Computed values

rev-vdW-DF2//r2SCAN+rVV10 predicts that the etch step (*P)2(*PBr)GaBr → the surface without it + GaBr(g) (GaBr leaving; once the site has reacted with 1 Br2) on bare GaP(110) (1.25 nm² cell) (remark: not checked against measurements; it's only for a move to another site) has a surface reaction energy before product desorption of 1.36 eV.